crystal	system	functional	remark	result
p(2×2) asymmetric-dimer phase of clean Si₀.₅Ge₀.₅(100)	N atom (bonded to 2 C and Si, and to Si of the surface) of intact adsorbed SiMe2(NMe2)2, surface coverage 0.82 nm⁻²	r2SCAN+rVV10	one random arrangement of the alloy; at best metastable, as a reacted form is lower	internuclear distance of the nitrogen-carbon bond 1.50 Å; internuclear distance of the nitrogen-silicon bond 1.88 Å; nitrogen–silicon bond distance to the surface 1.97 Å; perpendicular height above the outermost heavy atom of the adsorbate-free substrate 1.4 Å
(101) face of alpha-cristobalite SiO₂ carrying 4.9 hydroxyls per square nanometre as single silanols	N atom (in C3H11AlNO3; bonded to 3 C and Al) of the adsorbed product of the step O-AlH2(NMe3)* + O3 → O-AlH(NMe3)(OOOH)* (earlier: AlH3(NMe3) binds at O-H and loses H as H2), surface coverage 0.61 nm⁻²	r2SCAN+rVV10	the product may have lower forms	internuclear distance of the nitrogen-carbon bond 1.48 Å; internuclear distance of the nitrogen-aluminum bond 2.00 Å; perpendicular height above the outermost heavy atom of the adsorbate-free substrate 2.2 Å
amorphous Al2O3 with 7.2 OH per nm²	N atom (bonded to 2 C and Ta; one of 4 alike) of intact adsorbed Ta(NMe2)5, coverage 0.45 per nm²	r2SCAN+rVV10	one small patch, and a learned potential made the glass; the surface is metastable, as it has a lower form; partly dissociated, with a bond stretched by over 18%; at best metastable, as a reacted form is lower; a bond of the surface opens	internuclear distance of the nitrogen-carbon bond 1.45 Å; internuclear distance of the nitrogen-tantalum bond 2.05 Å; perpendicular height above the outermost heavy atom of the adsorbate-free substrate 1.3 Å
bare AlN(10-10)	N atom (bonded to 2 C and Hf) of intact adsorbed Hf(NEtMe)4, coverage 0.59 per nm²	r2SCAN+rVV10	partly dissociated, with a bond stretched by over 18%; at best metastable, as a reacted form is lower	internuclear distance of the nitrogen-carbon bond 1.45 Å; internuclear distance of the nitrogen-hafnium bond 2.05 Å; perpendicular height above the outermost heavy atom of the adsorbate-free substrate 3.8 Å